Computed values

## LiSbF6 (space group R-3)
PET-MAD-S 1.6+D3(BJ) (machine-learned potential) results
volume: 12 Å³ per atom

## tetragonal ZrY<sub>2</sub>As<sub>3</sub> (100) surface (space group #139), 8.0 Å film
hybrid DFT (HSE06) results
work function: 3.6 eV

## cubic MgRbBO<sub>3</sub> (space group #198), neutral B self-interstitial (B<sub>i</sub>), 24-atom cell
DFT (r2SCAN) results
net spin moment of the cell: 1 μB
largest spin moment on one atom: 0.122 μB
median energy of the optical transitions: 11.80 eV

## Rb2SeBr4 (space group I4/mmm), S substituting for Br, 1 in 16
B3PW91 results
computed widest gap near the Fermi level: 1.864 eV
computed gap between filled and empty levels: 1.864 eV
net spin moment of the cell: 1 μB
largest spin moment on one atom: 0.294 μB

## Ga4P3As (space group P2221)
HSE12 results
computed widest gap near the Fermi level: 2.320 eV
computed gap between filled and empty levels: 2.320 eV
measured: GaP0.75As0.25 (alloy, F-43m): band gap = 2.12 eV (300 K, indirect, single-crystal epitaxial film, optical measurement)

## trigonal MoHfCN (space group #157), Bi replacing Mo (Bi<sub>Mo</sub>) (3-fold site), 1 in 9
DFT-PBEsol results
density of states within about 0.4 eV of the Fermi level: 0.326 states/eV per atom

## FeB-type HfSi (001) surface (space group #62), 5.2 Å film
DFT (r2SCAN) results
density of states within about 0.2 eV of the Fermi level: 0.859 states/eV per atom

## tetragonal InIr<sub>4</sub>Y<sub>5</sub> (110) surface (space group #123), 9.4 Å film
PET-OMAD-S (machine-learned potential) results
surface energy: 1.3 J/m²

## MgSc2Hf (space group P4/mmm), neutral Mg-on-Sc antisite, 48-atom cell, from the pure elements
DFT (r2SCAN) results
defect formation energy: 0.1 eV

## MgSn4ZnO6, neutral Sn vacancy (site 1 of 4) in a sheet, 36-atom cell, from the pure elements
hybrid DFT (HSE06) results
defect formation energy: 2.8 eV

## tetragonal Ag<sub>5</sub>MgCa<sub>4</sub> (space group #123)
BEEF-vdW results
density of states within about 0.4 eV of the Fermi level: 0.568 states/eV per atom

## CdZn2STe2 (space group P3m1), (11-20) surface, 6.4 Å film
mBEEF results
electron affinity: 3.7 eV